Computed values

crystal & symmetry & method & remark & result \\
\hline
intermetallic Fe$_{8}$Co & I4/mmm & r2SCAN meta-GGA & - & site magnetic moment (max.) 2.87 Bohr magnetons; J$_{s}$ 2.56 T; absolute spin polarisation at the Fermi level 66 %; energy gain of the FM state over the most stable alternative spin configuration 215 meV per magnetic atom \\
calcium bismuth manganese oxide Ca$_{2}$BiMnO$_{6}$ & Cmc2$_{1}$ & r2SCAN meta-GGA & - & site magnetic moment (max.) 1.47 Bohr magnetons; J$_{s}$ 0.16 T; energy gain of the FM state over the most stable alternative spin configuration 1 meV per magnetic atom \\
titanium phosphide Ti$_{7}$P$_{4}$ & C2/m & r2SCAN meta-GGA & the magnetic order is undecided & site magnetic moment (max.) 0.12 Bohr magnetons; J$_{s}$ 0.03 T; absolute spin polarisation at the Fermi level 9 %; energy gain of the FM state over the most stable alternative spin configuration 1 meV per magnetic atom \\
Gd$_{4}$C$_{2}$I$_{5}$ & Immm & r2SCAN meta-GGA & the magnetic order is undecided & site magnetic moment (max.) 7.04 Bohr magnetons; J$_{s}$ 0.00 T; absolute spin polarisation at the Fermi level 26 %; energy gain of the FM state over the most stable alternative spin configuration -16 meV per magnetic atom \\